r2SCAN predicts that a (110)-oriented Ag<sub>2</sub>RaGeS<sub>4</sub> surface (I-42m) has an E<sub>surf</sub> of 0.51 J m⁻². r2SCAN+rVV10 gives InSc (P4/mmm) a bulk modulus B<sub>0</sub> of 75 GPa.